Relaxed structures from a DFT study of Sn on Zn's site in MgZn7Se8 (F-43m)

They can include metastable forms and reference structures, such as a clean host or a free molecule. Learned potentials proposed many of the starting structures, and made any amorphous part.

A periodic cell (Mg4Se32SnZn27, charge +2), relaxed in r2SCAN with forces of up to 0.20 eV/Å left:
64
Lattice="0 11.4043 0 -11.4043 0 0 0 0 11.4043" pbc="T T T"
Zn -8.573 2.831 0.006
Zn -2.836 2.83 0.002
Zn -0.008 5.708 0.002
Zn -5.697 11.396 0.004
Se -4.27 1.427 1.42
Se -7.16 4.242 1.437
Se -1.425 4.274 1.422
Se -9.979 7.136 1.418
Se -4.232 7.178 1.428
Se -7.132 9.976 1.42
Se -1.45 9.954 1.446
Se -9.949 1.457 1.458
Zn -2.829 0.006 2.825
Zn -5.762 2.796 2.786
Zn -0.003 2.835 2.834
Zn -8.618 5.634 2.778
Zn -2.787 5.784 2.776
Zn -11.399 8.577 2.825
Zn -5.627 8.616 2.784
Zn -8.569 11.401 2.83
Se -7.164 1.449 4.233
Se -9.954 4.237 4.237
Se -4.223 4.251 4.222
Se -7.159 7.174 4.22
Se -1.435 7.171 4.227
Se -4.233 9.97 4.228
Se -1.421 1.426 4.265
Se -9.977 9.985 4.263
Zn -8.638 2.76 5.64
Zn -2.79 8.614 5.619
Mg -5.697 0.006 5.697
Mg -11.399 5.708 5.696
Sn -5.713 5.692 5.712
Zn -0.01 11.393 5.692
Zn -2.784 2.788 5.759
Zn -8.614 8.619 5.754
Se -9.996 1.406 7.14
Se -1.428 9.975 7.125
Se -4.237 1.453 7.164
Se -7.189 4.211 7.183
Se -1.441 4.242 7.156
Se -9.952 7.169 7.161
Se -4.224 7.177 7.158
Se -7.161 9.96 7.154
Zn -5.645 2.767 8.637
Zn -0.013 2.83 8.569
Zn -2.786 5.633 8.612
Zn -8.639 5.753 8.626
Zn -5.769 8.614 8.61
Zn -0.002 8.567 8.564
Zn -8.571 11.388 8.567
Zn -2.839 11.4 8.564
Se -1.462 1.453 9.945
Se -7.17 7.161 9.948
Se -9.95 9.944 9.945
Se -7.143 1.408 9.99
Se -4.238 4.236 9.955
Se -9.994 4.261 9.989
Se -1.422 7.135 9.971
Se -4.272 9.981 9.971
Mg -11.399 0.005 11.398
Mg -5.698 5.707 11.397
Zn -8.571 8.565 11.399
Zn -2.828 8.578 11.39

A periodic cell (Mg4Se32SnZn27), relaxed in r2SCAN:
64
Lattice="0 11.4043 0 -11.4043 0 0 0 0 11.4043" pbc="T T T"
Mg -0.002 -0.001 0.001
Zn -2.833 2.831 0.006
Mg -5.701 5.705 0.007
Zn -2.867 8.54 0.036
Zn -8.574 8.573 0.004
Se -4.254 1.382 1.392
Se -9.94 1.467 1.434
Se -1.374 4.27 1.373
Se -10.026 7.152 1.389
Se -7.135 10.033 1.372
Se -7.164 4.241 1.456
Se -4.26 7.147 1.494
Se -1.461 9.945 1.459
Zn -5.733 2.748 2.773
Zn -0.007 2.831 2.833
Zn -8.661 5.67 2.769
Zn -2.809 5.654 2.808
Zn -5.753 8.596 2.808
Zn -8.574 11.401 2.832
Zn -0.037 8.541 2.864
Zn -2.867 11.368 2.865
Se -4.069 3.966 4.07
Se -7.449 7.34 4.063
Se -7.172 1.435 4.237
Se -9.971 4.233 4.237
Se -1.394 1.381 4.253
Se -1.495 7.147 4.258
Se -4.26 9.909 4.259
Se -10.026 10.015 4.253
Sn -5.478 5.934 5.475
Zn -11.37 0.038 5.699
Zn -2.772 2.747 5.734
Zn -8.538 2.868 5.68
Mg -0.007 5.705 5.7
Zn -8.66 8.634 5.733
Mg -5.701 11.398 5.7
Zn -2.808 8.597 5.751
Se -9.949 1.456 7.119
Se -7.11 4.296 7.109
Se -1.373 10.033 7.134
Se -4.238 1.435 7.172
Se -1.456 4.241 7.164
Se -9.97 7.168 7.172
Se -7.164 9.947 7.163
Se -4.066 7.336 7.442
Zn -8.547 0.019 8.547
Zn -11.384 2.856 8.548
Zn -5.681 2.868 8.537
Zn -8.538 5.724 8.538
Zn -0.006 8.572 8.573
Zn -2.833 11.4 8.573
Zn -2.77 5.67 8.659
Zn -5.732 8.632 8.658
Se -7.119 1.456 9.948
Se -1.435 1.467 9.938
Se -9.95 4.286 9.949
Se -9.939 9.971 9.938
Se -4.237 4.233 9.97
Se -7.172 7.168 9.97
Se -1.392 7.152 10.024
Se -4.254 10.015 10.024
Zn -5.7 0.037 11.368
Zn -8.548 2.857 11.384
Zn -11.371 5.705 11.368

A periodic cell (Mg4Se32SnZn27, charge +1, atomic moments summing to 0.7 μB), relaxed in r2SCAN:
64
Lattice="0 11.4043 0 -11.4043 0 0 0 0 11.4043" pbc="T T T"
Zn -2.841 8.565 0.003
Se -4.255 1.417 1.401
Se -9.941 1.466 1.449
Se -7.154 4.251 1.442
Se -1.399 4.278 1.397
Se -9.989 7.152 1.402
Se -4.238 7.168 1.448
Se -7.128 10.008 1.397
Se -1.449 9.957 1.448
Zn -8.557 0.007 2.834
Zn -11.399 2.849 2.834
Zn -5.734 2.789 2.779
Zn -8.617 5.672 2.779
Zn -2.789 5.737 2.787
Zn -5.669 8.618 2.787
Zn -0.005 8.565 2.84
Zn -2.841 11.402 2.84
Se -4.133 4.133 4.131
Se -7.273 7.273 4.132
Se -7.159 1.454 4.233
Se -9.952 4.248 4.233
Se -1.449 7.168 4.237
Se -4.239 9.957 4.237
Se -1.403 1.417 4.253
Se -9.989 10.003 4.254
Zn -11.394 0.012 5.688
Mg -5.695 0.008 5.694
Zn -8.608 2.798 5.656
Zn -2.78 2.789 5.733
Mg -11.398 5.71 5.694
Sn -5.683 5.723 5.682
Zn -8.617 8.626 5.733
Zn -2.789 8.617 5.668
Se -9.984 1.422 7.131
Se -1.399 10.008 7.126
Se -4.234 1.454 7.157
Se -7.244 4.162 7.243
Se -1.443 4.251 7.154
Se -9.952 7.172 7.158
Se -7.154 9.963 7.153
Se -4.133 7.273 7.272
Zn -8.554 0.002 8.554
Zn -2.835 0.008 8.556
Zn -5.657 2.798 8.607
Zn -11.403 2.851 8.553
Zn -8.608 5.749 8.607
Zn -2.78 5.672 8.616
Zn -11.399 8.572 8.556
Zn -5.734 8.626 8.616
Se -1.45 1.466 9.94
Se -9.941 9.956 9.939
Se -7.132 1.421 9.983
Se -4.234 4.248 9.951
Se -9.984 4.273 9.983
Se -7.159 7.172 9.951
Se -1.403 7.152 9.988
Se -4.255 10.003 9.988
Mg -11.397 0.009 11.396
Zn -5.689 0.012 11.393
Zn -2.835 2.849 11.398
Zn -8.554 2.851 11.402
Zn -11.394 5.717 11.393
Mg -5.696 5.711 11.397
Zn -8.557 8.572 11.398

A periodic cell (Mg4Se32SnZn27, charge +2), relaxed in r2SCAN with forces of up to 0.17 eV/Å left:
64
Lattice="0 11.4043 0 -11.4043 0 0 0 0 11.4043" pbc="T T T"
Se -9.886 1.434 1.407
Se -4.292 1.424 1.424
Se -1.45 4.334 1.361
Se -9.975 7.166 1.413
Se -7.122 9.98 1.417
Se -7.153 4.252 1.452
Se -4.236 7.168 1.45
Se -1.459 9.943 1.451
Zn -5.709 2.854 2.85
Zn -8.498 5.785 2.763
Zn -5.71 8.541 2.842
Zn -2.938 11.316 2.784
Sn -0.024 2.84 2.86
Zn -2.911 5.759 2.908
Zn -0.017 8.557 2.85
Zn -8.503 11.323 2.916
Se -7.17 1.466 4.235
Se -1.462 7.171 4.24
Se -1.491 1.361 4.34
Se -9.888 4.293 4.271
Se -4.288 4.279 4.276
Se -7.13 7.127 4.277
Se -4.256 9.924 4.253
Se -9.981 9.958 4.284
Mg -5.701 0.003 5.699
Zn -5.702 5.721 5.717
Mg -0.039 5.761 5.75
Zn -2.868 8.537 5.721
Zn -8.529 8.554 5.726
Zn -8.503 2.782 5.784
Zn -2.936 2.918 5.789
Zn -11.344 11.316 5.789
Se -9.983 1.417 7.149
Se -7.123 4.286 7.123
Se -4.28 7.13 7.134
Se -1.439 9.96 7.145
Se -4.255 1.45 7.182
Se -1.459 4.252 7.164
Se -9.927 7.169 7.161
Se -7.145 9.952 7.155
Zn -8.528 5.728 8.545
Zn -2.862 5.716 8.549
Zn -5.704 8.557 8.549
Zn -5.711 2.861 8.561
Zn -0.017 2.853 8.55
Zn -11.383 8.548 8.559
Zn -8.529 11.38 8.553
Zn -2.867 11.385 8.568
Se -1.462 1.461 9.934
Se -9.976 4.291 9.94
Se -4.24 4.253 9.937
Se -7.148 7.167 9.939
Se -9.927 9.946 9.939
Se -7.129 1.426 9.976
Se -1.429 7.136 9.972
Se -4.282 9.974 9.975
Zn -2.921 2.787 11.34
Zn -8.494 2.943 11.318
Zn -11.317 5.785 11.324
Mg -0.039 11.358 11.347
Mg -5.693 5.717 11.392
Zn -8.528 8.56 11.379
Zn -2.863 8.56 11.39
Zn -5.706 11.388 11.385

A periodic cell (Mg4Se32SnZn27), relaxed in r2SCAN:
64
Lattice="0 11.4043 0 -11.4043 0 0 0 0 11.4043" pbc="T T T"
Mg -5.697 5.685 0.003
Zn -8.553 8.519 0.003
Se -1.784 4.539 1.163
Se -9.721 1.178 1.286
Se -4.289 1.414 1.42
Se -9.983 7.096 1.428
Se -4.3 7.216 1.434
Se -7.098 9.935 1.405
Se -7.169 4.23 1.458
Se -1.454 9.925 1.456
Sn -11.301 3.027 2.643
Zn -2.857 11.381 2.836
Zn -5.71 2.842 2.854
Zn -8.498 5.734 2.87
Zn -2.971 5.789 2.868
Zn 0 8.53 2.853
Zn -5.69 8.586 2.854
Zn -8.468 11.295 2.897
Se -1.467 7.144 4.242
Se -4.229 9.946 4.248
Se -7.15 1.437 4.257
Se -1.458 1.364 4.32
Se -4.285 4.269 4.281
Se -7.081 7.16 4.277
Se -9.967 9.941 4.288
Se -9.741 4.402 4.493
Zn -2.854 2.841 5.711
Zn -5.701 5.698 5.709
Zn -8.534 8.522 5.719
Zn -2.844 8.552 5.703
Zn -11.377 11.378 5.716
Mg -5.682 11.39 5.706
Zn -8.479 2.801 5.791
Mg -0.017 5.75 5.765
Se -4.269 7.132 7.119
Se -1.418 9.977 7.12
Se -9.968 1.407 7.153
Se -4.226 1.439 7.153
Se -1.454 4.231 7.164
Se -7.102 4.283 7.156
Se -9.921 7.158 7.188
Se -7.143 9.936 7.154
Zn -5.689 2.835 8.508
Zn -2.852 5.702 8.542
Zn -11.378 8.572 8.521
Zn 0 2.842 8.566
Zn -8.552 5.678 8.581
Zn -5.702 8.539 8.556
Zn -8.534 11.376 8.562
Zn -2.839 11.393 8.552
Se -7.079 1.411 9.93
Se -4.298 4.256 9.877
Se -1.426 7.18 9.912
Se -9.922 9.909 9.929
Se -1.464 1.453 9.959
Se -9.983 4.258 10.006
Se -7.152 7.143 9.951
Se -4.268 9.974 9.962
Zn -2.968 2.831 11.314
Zn -0.039 5.752 11.348
Mg -0.013 11.329 11.348
Zn -8.498 2.811 11.362
Zn -2.853 8.545 11.389
Zn -5.701 11.385 11.394

A periodic cell (Mg4Se32SnZn27, charge +1, atomic moments summing to 0.7 μB), relaxed in r2SCAN:
64
Lattice="0 11.4043 0 -11.4043 0 0 0 0 11.4043" pbc="T T T"
Se -9.798 1.325 1.338
Se -1.584 4.428 1.262
Se -4.28 1.423 1.417
Se -7.149 4.241 1.449
Se -9.972 7.132 1.416
Se -4.257 7.183 1.432
Se -1.447 9.938 1.449
Se -7.108 9.959 1.405
Zn -5.705 2.842 2.847
Sn -0.015 2.861 2.828
Zn -8.49 5.757 2.809
Zn -0.003 8.541 2.846
Zn -5.695 8.555 2.837
Zn -2.905 11.338 2.807
Zn -2.923 5.766 2.874
Zn -8.487 11.322 2.89
Se -7.153 1.45 4.239
Se -1.457 7.156 4.235
Se -4.251 9.923 4.249
Se -4.28 4.272 4.267
Se -7.1 7.143 4.273
Se -9.969 9.952 4.274
Se -1.546 1.287 4.404
Se -9.8 4.352 4.365
Zn -5.696 5.704 5.702
Mg -0.017 5.749 5.744
Zn -8.531 8.543 5.711
Zn -2.85 8.542 5.701
Mg -5.694 11.397 5.698
Zn -8.487 2.8 5.77
Zn -2.906 2.883 5.758
Zn -11.354 11.334 5.761
Se -9.968 1.416 7.142
Se -7.108 4.284 7.134
Se -4.271 7.128 7.12
Se -1.428 9.957 7.137
Se -4.25 1.439 7.172
Se -1.447 4.241 7.157
Se -9.921 7.164 7.165
Se -7.143 9.942 7.151
Zn -5.695 2.852 8.538
Zn -2.848 5.707 8.537
Zn -5.699 8.546 8.548
Zn -11.38 8.552 8.54
Zn -0.002 2.844 8.552
Zn -8.539 5.703 8.554
Zn -8.531 11.383 8.551
Zn -2.848 11.392 8.555
Se -1.456 1.456 9.939
Se -4.259 4.258 9.91
Se -7.15 7.156 9.938
Se -1.425 7.152 9.941
Se -9.922 9.928 9.929
Se -7.099 1.417 9.95
Se -9.972 4.273 9.962
Se -4.27 9.972 9.966
Zn -2.923 2.817 11.328
Zn -8.488 2.882 11.337
Zn -11.37 5.761 11.332
Mg -0.016 11.35 11.346
Mg -5.697 5.703 11.391
Zn -8.54 8.54 11.389
Zn -2.846 8.555 11.387
Zn -5.695 11.39 11.389

A periodic cell (Mg4Se32SnZn27), relaxed in r2SCAN:
64
Lattice="0 11.4043 0 -11.4043 0 0 0 0 11.4043" pbc="T T T"
Zn -2.834 2.826 0.009
Zn -2.862 8.544 0.03
Zn -8.579 8.566 0.005
Se -4.26 1.378 1.389
Se -9.942 1.461 1.441
Se -1.378 4.271 1.374
Se -10.025 7.143 1.389
Se -7.134 10.024 1.372
Se -7.168 4.237 1.451
Se -4.254 7.151 1.483
Se -1.459 9.947 1.455
Zn -5.729 2.757 2.773
Zn -0.012 2.828 2.831
Zn -8.647 5.675 2.775
Zn -2.807 5.666 2.803
Zn -5.739 8.598 2.804
Zn -8.574 11.391 2.829
Zn -0.03 8.543 2.853
Zn -2.862 11.374 2.855
Se -4.068 3.989 4.065
Se -7.415 7.335 4.067
Se -7.179 1.44 4.231
Se -9.964 4.225 4.231
Se -1.485 7.151 4.248
Se -4.253 9.918 4.249
Se -1.396 1.381 4.254
Se -10.023 10.008 4.253
Sn -5.6 5.803 5.599
Zn -11.381 0.022 5.689
Mg -5.7 0 5.696
Zn -8.583 2.82 5.688
Zn -2.78 2.754 5.728
Mg 0 5.704 5.695
Zn -8.651 8.625 5.728
Zn -2.807 8.597 5.734
Se -9.98 1.422 7.129
Se -1.377 10.027 7.126
Se -4.236 1.44 7.177
Se -7.222 4.181 7.22
Se -1.458 4.24 7.159
Se -9.966 7.168 7.177
Se -7.164 9.946 7.159
Se -4.066 7.337 7.414
Zn -8.557 0.001 8.549
Zn -11.402 2.844 8.546
Zn -5.692 2.82 8.584
Zn -8.585 5.711 8.583
Zn -2.777 5.674 8.646
Zn -5.73 8.625 8.643
Zn -0.014 8.569 8.571
Zn -2.835 11.39 8.571
Se -1.447 1.46 9.939
Se -9.944 9.958 9.939
Se -7.137 1.419 9.974
Se -4.234 4.225 9.961
Se -9.985 4.265 9.972
Se -1.395 7.147 10.022
Se -7.178 7.169 9.96
Se -4.258 10.008 10.02
Zn -5.699 0.02 11.376
Mg 0.001 0.001 11.4
Zn -8.558 2.845 11.388
Zn -11.382 5.704 11.375
Mg -5.701 5.703 11.402

A periodic cell (Mg4Se32SnZn27), relaxed in r2SCAN with forces of up to 0.16 eV/Å left:
64
Lattice="0 11.4043 0 -11.4043 0 0 0 0 11.4043" pbc="T T T"
Zn -8.54 2.819 0.013
Zn -2.825 2.788 0.038
Mg -5.7 5.667 0.046
Zn -8.577 8.527 0.04
Mg -11.401 11.361 0.042
Zn -2.878 8.504 0.086
Se -4.248 1.341 1.425
Se -1.363 4.226 1.408
Se -10.03 7.11 1.426
Se -7.141 10.003 1.402
Se -9.934 1.434 1.475
Se -7.164 4.199 1.501
Se -4.266 7.106 1.549
Se -1.46 9.901 1.504
Zn -5.734 2.698 2.808
Zn -8.674 5.619 2.804
Zn -2.81 5.588 2.848
Zn -0.002 2.79 2.885
Zn -0.034 8.501 2.91
Zn -5.793 8.555 2.852
Zn -2.877 11.314 2.903
Zn -8.573 11.368 2.879
Se -4.058 3.881 4.113
Se -7.489 7.297 4.11
Se -1.387 1.322 4.285
Se -7.17 1.402 4.281
Se -9.968 4.192 4.282
Se -1.502 7.106 4.298
Se -4.269 9.855 4.303
Se -10.028 9.985 4.297
Sn -5.344 6.008 5.4
Zn -11.358 0.012 5.748
Zn -8.488 2.879 5.733
Mg -0.009 5.666 5.741
Mg -5.7 11.36 5.742
Zn -2.747 2.684 5.781
Zn -8.676 8.601 5.787
Zn -2.807 8.559 5.816
Se -7.004 4.357 7.052
Se -9.919 1.441 7.152
Se -4.233 1.398 7.212
Se -1.456 4.199 7.209
Se -9.968 7.123 7.216
Se -7.162 9.9 7.207
Se -1.361 9.999 7.182
Se -4.053 7.3 7.532
Zn -5.681 2.878 8.53
Zn -8.49 5.673 8.53
Zn -11.37 2.82 8.584
Zn -0.001 8.521 8.618
Zn -8.535 11.394 8.585
Zn -2.829 11.367 8.616
Zn -2.75 5.622 8.725
Zn -5.732 8.604 8.716
Se -7.108 1.447 9.961
Se -1.422 1.431 9.972
Se -4.234 4.193 10.012
Se -9.921 4.255 9.966
Se -7.172 7.13 10.004
Se -9.93 9.933 9.969
Se -1.385 7.118 10.083
Se -4.254 9.992 10.075
Zn -5.706 0.024 11.4
Zn -11.357 5.657 11.397

A periodic cell (Mg8Se64SnZn55, charge +2), relaxed in r2SCAN:
128
Lattice="-11.4043 0 11.4043 0 11.4043 11.4043 -11.4043 11.4043 0" pbc="T T T"
Zn -2.826 2.828 0.023
Mg -5.699 5.699 0.026
Zn -8.574 8.575 0.022
Mg -11.401 11.401 -0.002
Zn -2.828 0.024 2.828
Zn -0.023 2.828 2.827
Zn -11.38 8.576 2.828
Zn -8.575 11.381 2.827
Zn -5.698 2.857 2.854
Zn -8.547 5.708 2.853
Zn -2.855 5.701 2.855
Zn -5.705 8.55 2.854
Se -4.275 4.276 4.275
Se -7.126 7.128 4.275
Se -9.976 9.976 4.278
Se -12.83 12.83 4.278
Zn -14.172 8.635 5.624
Zn -8.633 14.171 5.622
Mg -5.699 0.026 5.699
Zn -8.546 2.859 5.701
Zn -2.855 2.858 5.697
Mg -11.373 5.701 5.7
Zn -5.7 5.705 5.699
Mg -0.025 5.699 5.699
Zn -8.548 8.551 5.697
Zn -2.854 8.55 5.704
Zn -11.404 11.405 5.684
Mg -5.699 11.375 5.702
Se -7.125 4.278 7.125
Se -4.275 7.128 7.126
Se -12.823 9.985 7.139
Se -9.985 12.822 7.138
Se -9.937 7.162 7.159
Se -7.161 9.938 7.16
Se -15.646 12.87 7.158
Se -12.869 15.647 7.16
Zn -5.702 2.859 8.544
Zn -8.546 5.703 8.545
Zn -2.853 5.708 8.546
Zn -11.382 8.553 8.546
Zn -5.697 8.551 8.547
Zn -14.258 11.429 8.548
Zn -8.549 11.386 8.547
Zn -11.426 14.26 8.549
Zn -8.573 0.024 8.572
Zn -11.379 2.828 8.575
Zn -14.171 5.623 8.634
Zn -17.183 8.635 8.635
Zn -0.022 8.575 8.573
Zn -2.827 11.381 8.575
Zn -5.622 14.173 8.634
Zn -8.635 17.183 8.633
Se -7.159 7.162 9.937
Se -9.946 9.948 9.945
Se -12.86 12.861 9.949
Se -15.644 15.647 9.935
Se -9.974 4.279 9.974
Se -12.822 7.141 9.984
Se -15.668 9.986 9.985
Se -4.278 9.976 9.976
Se -18.527 12.831 9.974
Se -7.139 12.823 9.984
Se -9.986 15.668 9.984
Se -12.829 18.529 9.976
Zn -8.575 2.829 11.379
Zn -11.404 5.686 11.402
Mg -5.7 5.701 11.373
Zn -14.262 8.552 11.425
Zn -8.547 8.552 11.379
Zn -2.828 8.576 11.379
Zn -17.122 11.408 11.404
Mg -11.404 11.402 11.404
Zn -5.685 11.407 11.402
Zn -14.257 14.263 11.383
Zn -8.551 14.263 11.423
Zn -11.404 17.123 11.403
Se -12.83 4.278 12.831
Se -9.986 7.141 12.82
Se -18.528 9.976 12.83
Se -7.14 9.987 12.82
Se -15.669 12.827 12.824
Se -4.278 12.83 12.83
Se -18.57 15.642 12.829
Se -12.825 15.672 12.823
Se -9.976 18.529 12.83
Se -15.644 18.571 12.829
Se -15.647 7.16 12.869
Se -12.863 9.948 12.862
Se -21.352 12.859 12.858
Se -9.949 12.863 12.858
Se -7.161 15.647 12.869
Se -12.86 21.351 12.86
Zn -8.635 5.624 14.168
Zn -5.625 8.637 14.169
Zn -17.185 14.179 14.177
Zn -14.175 17.19 14.173
Zn -11.428 8.551 14.259
Zn -14.261 11.389 14.259
Zn -8.549 11.431 14.256
Zn -11.385 14.265 14.255
Se -12.869 7.159 15.647
Se -15.645 9.937 15.645
Se -18.569 12.829 15.641
Se -7.159 12.87 15.646
Se -21.377 15.639 15.639
Se -15.621 15.618 15.622
Se -9.936 15.647 15.644
Se -18.599 18.594 15.61
Se -12.83 18.569 15.643
Se -15.641 21.376 15.641
Se -9.987 9.988 15.665
Se -12.824 12.827 15.668
Zn -11.406 11.409 17.12
Sn -17.108 17.115 17.105
Zn -8.636 8.638 17.179
Zn -14.175 14.179 17.185
Se -12.829 9.976 18.528
Se -9.974 12.832 18.527
Se -15.64 12.83 18.57
Se -18.589 15.613 18.592
Se -12.829 15.642 18.57
Se -21.378 18.569 18.566
Se -15.612 18.591 18.599
Se -18.568 21.377 18.567
Se -21.349 21.35 21.35
Se -12.857 12.858 21.353
Se -15.638 15.639 21.379
Se -18.568 18.567 21.379

A periodic cell (Mg8Se64SnZn55, charge +1, atomic moments summing to 0.7 μB), relaxed in r2SCAN:
128
Lattice="-11.4043 0 11.4043 0 11.4043 11.4043 -11.4043 11.4043 0" pbc="T T T"
Zn -2.84 2.839 0.013
Mg -5.701 5.7 0.016
Zn -8.565 8.564 0.014
Zn -2.843 0.011 2.843
Zn -0.013 2.839 2.84
Zn -11.395 8.561 2.844
Zn -8.565 11.393 2.841
Zn -5.702 2.856 2.855
Zn -8.55 5.704 2.854
Zn -2.855 5.703 2.855
Zn -5.703 8.551 2.854
Se -4.276 4.275 4.277
Se -7.128 7.127 4.277
Se -9.977 9.974 4.277
Se -12.833 12.83 4.278
Mg -5.703 0.013 5.704
Zn -8.55 2.855 5.703
Zn -2.855 2.856 5.702
Mg -11.389 5.699 5.703
Zn -5.703 5.703 5.703
Mg -0.015 5.7 5.702
Zn -14.184 8.624 5.668
Zn -8.55 8.551 5.702
Zn -2.855 8.551 5.703
Zn -11.403 11.406 5.689
Mg -5.701 11.387 5.702
Zn -8.622 14.187 5.666
Se -7.128 4.275 7.129
Se -4.277 7.127 7.128
Se -12.809 9.999 7.141
Se -9.997 12.81 7.139
Se -9.943 7.16 7.16
Se -7.161 9.942 7.161
Se -15.648 12.865 7.161
Se -12.867 15.647 7.161
Zn -5.704 2.855 8.55
Zn -2.855 5.704 8.55
Zn -8.565 0.013 8.565
Zn -11.394 2.84 8.565
Zn -14.185 5.668 8.624
Zn -8.55 5.703 8.55
Zn -17.143 8.625 8.626
Zn -11.388 8.554 8.551
Zn -5.702 8.551 8.55
Zn -0.014 8.565 8.565
Zn -14.256 11.423 8.553
Zn -8.551 11.393 8.55
Zn -2.841 11.393 8.565
Zn -5.666 14.188 8.621
Zn -11.418 14.259 8.552
Zn -8.624 17.144 8.624
Se -7.16 7.159 9.943
Se -9.945 9.948 9.945
Se -12.858 12.861 9.948
Se -15.647 15.646 9.942
Se -9.976 4.274 9.976
Se -12.808 7.14 10
Se -15.667 9.999 9.999
Se -4.277 9.974 9.977
Se -18.532 12.831 9.977
Se -7.138 12.81 9.997
Se -9.997 15.669 9.997
Se -12.833 18.53 9.977
Zn -8.565 2.84 11.393
Zn -11.405 5.686 11.405
Mg -5.703 5.699 11.389
Zn -14.257 8.554 11.421
Zn -8.552 8.554 11.387
Zn -2.844 8.562 11.395
Zn -17.122 11.404 11.405
Mg -11.403 11.403 11.403
Zn -5.688 11.406 11.402
Zn -14.255 14.257 11.389
Zn -8.552 14.259 11.417
Zn -11.403 17.119 11.403
Mg -11.406 22.803 11.407
Se -12.833 4.275 12.834
Se -10 7.14 12.808
Se -18.533 9.974 12.834
Se -7.14 9.999 12.809
Se -15.668 12.808 12.808
Se -4.277 12.831 12.833
Se -12.809 15.668 12.809
Se -9.977 18.53 12.834
Se -15.648 7.16 12.866
Se -12.861 9.947 12.861
Se -21.353 12.859 12.861
Se -9.947 12.862 12.859
Se -18.568 15.644 12.852
Se -7.161 15.647 12.867
Se -15.648 18.563 12.852
Se -12.865 21.347 12.865
Zn -8.624 5.667 14.185
Zn -5.668 8.624 14.184
Zn -17.141 14.184 14.184
Zn -14.184 17.141 14.184
Zn -11.421 8.554 14.257
Zn -14.257 11.391 14.256
Zn -8.553 11.423 14.255
Zn -11.389 14.258 14.255
Se -15.538 15.537 15.537
Se -18.67 18.669 15.545
Se -12.865 7.16 15.649
Se -15.647 9.941 15.647
Se -18.566 12.849 15.647
Se -7.16 12.865 15.649
Se -21.362 15.644 15.645
Se -9.942 15.646 15.647
Se -12.852 18.563 15.649
Se -15.647 21.359 15.647
Se -9.999 9.999 15.667
Se -12.808 12.807 15.668
Zn -8.626 8.625 17.142
Zn -11.405 11.404 17.122
Zn -14.185 14.184 17.141
Sn -17.099 17.108 17.101
Se -12.834 9.974 18.533
Se -9.977 12.831 18.533
Se -15.646 12.85 18.566
Se -12.852 15.644 18.568
Se -21.363 18.566 18.567
Se -18.568 21.361 18.568
Se -18.669 15.547 18.668
Se -15.544 18.671 18.671
Se -12.861 12.859 21.354
Se -15.645 15.645 21.362
Se -18.566 18.565 21.364
Se -21.351 21.349 21.352
